{"formula": "FeNiRh", "sg": "I4mm", "xc": "r²SCAN", "formation energy per atom [eV/atom]": -0.07}
{"formula": "CaCu2Au10", "sg": "Fmmm", "xc": "r²SCAN", "formation energy per atom [eV/atom]": -0.21}
{"formula": "Ba3InAs3", "sg": "Cmce", "xc": "r2SCAN+rVV10", "formation energy per atom [eV/atom]": -1.21}
{"formula": "Cs2CuAuF8", "sg": "Immm", "xc": "r²SCAN", "formation energy per atom [eV/atom]": -2.06}